DFT results

rev-vdW-DF2 on r2SCAN+rVV10 geometries run on hydrogenated amorphous SiCN with 21 atomic percent hydrogen (simulated as Si46N32C26H28), reaction Si-C + H2 → Si-H + H-C of one molecule with one Si-C bond, attack on Si bonded to 2 N and 2 C, cleaving one 2.09 Å bond to C that carries 1 H and 3 Si, at 101°, 111° and 129° to that bond, site chosen for low TS energy (remark: not checked against measurements; the glass is a bond-switching model; this glass's gap and easiest reactions may be those of defects) finished: energy of the molecule beside the bond before it reacts (relative to the free gas and the empty glass) = 0.79 eV
LDA run on rock-salt MgO with 1 Ga for Mg and 1 Li for Mg in 16 formula units, lowest arrangement found, stress-free, space group I4/mmm, pseudocubic axes a ≤ b ≤ c (remark: the same calculation in PBEsol on the r2SCAN+rVV10 structure missed its lab check) finished: optical permittivity along a = 3.19, optical permittivity along b = 3.19, optical permittivity along c = 3.19
r2SCAN run on calcium difluoride [Fm-3m, cubic], oxygen-oxygen pair (O_F–O_F), charge +1, D2h symmetry, local vibrational mode: the 2nd highest of 2 (remark: may lie within the host's longitudinal optical band) finished: isotope shift of the harmonic wavenumber (¹⁸O in place of ¹⁶O at both of the defect's O) = -11.9 cm-1
r2SCAN molecular dynamics run on (100)-oriented Si slab with a 2×1 reconstruction and every dimer atom singly terminated by Br, one impact of a neutral 5 eV Cl atom, normal incidence aimed 0.93 Å from Br and 0.70 Å from Si, the first 2.1 Å above the top and the second at the top, slab at 0 K, host's highest atom as depth zero with negative values above it (remark: one trajectory, not a mean) finished: gain in potential energy (at 1.3 fs) = -0.29 eV, gain in potential energy (at 13 fs) = -0.35 eV, gain in potential energy (at 24.7 fs) = -0.35 eV, gain in potential energy (at 36.6 fs) = 0.61 eV, gain in potential energy (at 47.3 fs) = 2.68 eV, gain in potential energy (at 56.3 fs) = 1.38 eV
HSE06 on r2SCAN geometries run on InP (F-43m) with F on 3.12% of the P sites (6.1×10²⁰ cm⁻³), periodic array of neutral dopants, at the undoped r2SCAN+rVV10 lattice, site symmetry mm2, no spin-orbit coupling (remark: not checked against measurements; another form is close in energy, and other methods may prefer it) finished: shift on doping of the lowest level into which the conduction band edge splits = -1.989 eV, spectral weight of the lowest level into which the conduction band edge splits = 9 %, shift on doping of the second-lowest level into which the conduction band edge splits = 0.168 eV, spectral weight of the second-lowest level into which the conduction band edge splits = 82 %
RPBE + transition-state theory with a kT/h prefactor run on C dangling bond back-bonded to three Si atoms near the SiO2/4H-SiC(1-100) interface, 1.2 Å into the 4H-SiC from interface 2, total charge 0, reaction: C• + H2 → C-H + H (remark: one path at one site in one model; the same calculation in HSE06 missed its lab check) finished: log10 of the zero-point-corrected forward rate per second (at 125 °C) = 0.3, log10 of the zero-point-corrected forward rate per second (at 400 °C) = 5.7, log10 of the zero-point-corrected reverse rate per second (at 125 °C) = 6.1, log10 of the zero-point-corrected reverse rate per second (at 400 °C) = 9.1
r2SCAN+rVV10 run on α-cristobalite SiO2(101) surface with 4.9 single silanol groups per nm², band of the C-C stretch of CH3 bonded to C (mixed with the skeletal bend at C bonded to three C and Hf; 2 modes per cell) at the reacting site after the step O-H* + Hf(MeCp)2Me(OMe) → O-Hf(MeCp)2Me* + MeOH, in-plane cell area of 1.6 nm² (remark: such values missed their lab check in r2SCAN+rVV10; the product may have lower forms) finished: harmonic wavenumber (intensity-weighted mean) = 643 cm-1, harmonic wavenumber with D in place of H = 585 cm-1
LAK ΔSCF on r2SCAN geometries run on amorphous Ga-Zn oxide (Ga:Zn = 5:1), Ga atom (neighbours O at 1.92, 1.98, 2.00, 2.01 and 2.06 Å; H at 1.64 Å; nearest metal Ga at 2.74 Å; 1.64 Å from the defect) at interstitial H (charge -1; as H on metal; nearest metals Ga at 1.6 Å, Ga at 1.7 Å, Ga at 2.8 Å, Ga at 3.0 Å and Ga at 3.1 Å) (remark: not checked against measurements; a learned potential made the glass; usually not the lowest form at this charge; without the cell's charged background, about 0.2 eV higher per unit of positive charge) finished: core-level Ga 2p binding-energy shift (relative to its element's mean in the defect-free film) = -0.53 eV
PBEsol on HSE06 geometries run on hexagonal gallium mononitride, boron-arsenic pair (B_Ga–As_N), charge +1, spin 1/2, about Cs symmetry, nucleus: Ga with 4 N at 1.95 to 2.10 Å, 3.12 Å from the atom with the most spin finished: quadrupole coupling eQVzz/h of ⁶⁹Ga = 20.3 MHz, net spin on the atom (in its Voronoi cell) = 0.001 electrons
optB88-vdW//rev-vdW-DF2 run on AlH(CH3) adsorbed on Al-terminated θ-CuAl2(001) precovered with 1.1 iPr-amd per nm², 1.83 nm² cell, iPr-amd: N,N'-diisopropylacetamidinate (remark: the same calculation in rev-vdW-DF2 missed its lab check on clean surfaces) finished: formation energy (against Al(s) and CH4(g)) = -0.09 eV
DD-PBE0 on HSE06 geometries run on zinc-blende SiGe [F-43m, cubic], iron at the silicon position, an ordered alloy, charge 0, spin 2, about C3v symmetry, nucleus: Ge with 3 Si at 2.38 to 2.41 Å and 1 Fe at 2.43 Å, 2.43 Å from the atom with the most spin, mean of 3 alike finished: net spin on the atom (in its Voronoi cell) = 0.091 electrons
HSE06 run on silicon dangling bond back-bonded to three N atoms with an O atom added, near the interface of Si3N4 on the polar faces of GaN, 1.0 Å from the N-face GaN (000-1) interface (interface 2) into the amorphous Si3N4 (remark: one site in one model; the passivant also bonds to other atoms) finished: net spin moment (charge state -1) = 0.00 μB, length of the O atom's shortest bond, to Si (charge state -1) = 1.653 Å, intrinsic atomic orbital (IAO) charge of the O atom (charge state -1) = -0.90 e
r2SCAN+rVV10 run on Si4O5N2 in non-crystalline form, reaction Si-N + HBr → Si-Br + H-N of one molecule with one Si-N bond, product, representative 1.73 Å bond, attacked Si with 2 O + 2 N neighbours, leaving N with 3 Si neighbours at 123° and 125° to the bond (remark: a learned potential made the glass; the attacked bond doesn't fully break) finished: distance from the attacked Si to the leaving N = 2.08 Å, distance from the attacked Si to the molecule's Br = 2.29 Å, distance from the molecule's Br to the transferred H = 3.80 Å, distance from the leaving N to the transferred H = 1.03 Å
harmonic transition-state theory on optB88-vdW//rev-vdW-DF2 run on the reaction Ir(Me-amd)(CO)2* → Ir(CH3NC(CH3)NCH2)(CO)2* + H* on Ir(111) precovered with 6.2 CN per nm², 1.61 nm² cell, Me-amd: N,N'-dimethylacetamidinate (remark: the same calculation in rev-vdW-DF2 missed its lab check on clean surfaces' barriers; the layer rearranges into a higher form than its reference, and a lower one may exist; the search may have missed a lower arrangement of the layer) finished: log10 of the forward rate constant in s⁻¹ (200 °C) = 0.9, log10 of the forward rate constant in s⁻¹ (300 °C) = 2.6, log10 of the forward rate constant in s⁻¹ (400 °C) = 3.9, log10 of the reaction probability per collision from the gas (300 °C, if the layer doesn't block it) = 0.0
r2SCAN run on amorphous In-Ga-Zn-O (In:Ga:Zn = 4:1:1), O atom (bonded to 2 In and 2 Ga; 2.77 Å from the defect) at an O vacancy with one H 2.6 Å away (charge -1; as H on metal; the missing O was bonded to 3 In and 1 Zn; the metals nearest to the vacant site are Ga at 1.7 Å, In at 1.7 Å, In at 2.5 Å, In at 2.9 Å and Zn at 3.2 Å) (remark: not checked against measurements; a learned potential made the glass; metals trap two of the electrons, and in HSE06 such forms are almost never as stable as charge +1; without the cell's charged background, about 0.2 eV higher per unit of positive charge; with the core hole its sign may differ) finished: initial-state O 1s binding-energy shift (relative to its element's mean in the defect-free film) = 0.12 eV, initial-state O 1s binding-energy shift (relative to the same atom without the defect) = -0.05 eV
HSE06 on r2SCAN geometries run on amorphous oxide of In and Zn in the atomic ratio 1:1, nearest metal to an H on metal at interstitial H (charge -1) (remark: such values missed their lab check; a learned potential made the glass; some sites may ionize in a larger cell; some sites include a lasting rearrangement of the glass; most sites probably have a lower form) finished: size of the quadrupole coupling C_Q of ⁶⁷Zn (mean over 18 sites where that is Zn) = 17.3 MHz, size of the quadrupole coupling C_Q of ⁶⁷Zn (lowest of 18 sites where that is Zn) = 8.8 MHz, size of the quadrupole coupling C_Q of ⁶⁷Zn (highest of 18 sites where that is Zn) = 35.3 MHz, scatter (1σ) of the size of the quadrupole coupling C_Q of ⁶⁷Zn (over 18 sites where that is Zn) = 6.3 MHz, size of the quadrupole coupling C_Q of ⁶⁷Zn (mean over the 14 sites where it's bonded to 3 O and 1 H) = 17.7 MHz, size of the quadrupole coupling C_Q of ⁶⁷Zn (mean over the 4 sites where it's bonded to 4 O and 1 H) = 15.6 MHz